DFT results

| compound | space group | system | theory | remark | result |
|---|---|---|---|---|---|
| MoCs$_2$Cl$_4$Br$_2$ | I4/mmm | - | PBEsol+DMFT | - | largest screened d-shell local moment in the paramagnetic phase 1.874 μB; largest instantaneous d-shell magnetic moment 2.279 μB |
| Ba4Si3GeO12 | P1 | - | rigid-ion Morse (force field) | - | shear modulus (VRH average) 19.94 GPa; aggregate Young's modulus Y (VRH) 50.96 GPa; highest Γ-point phonon frequency of the simulation cell 965.2 cm-1; mixing energy relative to BaSiO$_3$ and BaGeO$_3$ in the P212121 structure 1.500 meV/atom; ν$_H$ 0.278; polycrystalline P-wave velocity 3.819 km s⁻¹ |
| La6In2NO | Fm-3m | on the lattice of La6Al2NO | LDA | - | calculated electronic band gap 0.0 eV |
| MgSrBa | Imma | - | PET-MAD-S 1.6 (machine-learned potential) | without LO-TO splitting | highest Γ-point phonon frequency 170 cm-1 |
| CaAgSeCl | R-3m | - | mBJ | - | average electron effective mass 0.62 m0 |
| Ga$_2$SrBaSi$_2$ | P4mm | - | HISS | - | cell volume per atom 26 Å^3/atom |
| α-VIr | Cmmm | +1.2% uniaxial strain along [010] | PET-OMat-S (machine-learned potential) | without LO-TO splitting | highest Γ-point phonon frequency 306 cm-1 |
| MgRbSb | P4/nmm | 1 GPa | r²SCAN | - | softest optical mode frequency at q = 0 (negative if unstable) 65.75 cm-1; direction-averaged optical dielectric constant 6.518; orientationally averaged refractive index in the long-wavelength limit 2.553 |
| Ga$_2$InBSb$_4$ | R3m | - | MACE-MPA-0 (machine-learned potential) | - | E$_{form}$ 0.1 eV/atom |
| Al$_3$Ru$_2$ | I4/mmm | under biaxial strain of -4.5% in the (110) plane | AM05 | - | cell volume per atom 13 Å^3/atom |
| InAu$_2$Pd | P4/mmm | - | optB86b-vdW | - | cell volume per atom 17 Å^3/atom |
| Cu$_8$NiCo$_3$ | P$\bar{3}$m1 | - | PBEsol | - | DOS near E$_F$ (about ±0.4 eV) 0.799 states/eV per atom; spin polarization around the Fermi energy -48.71 %; largest on-site spin moment 1.500 μB |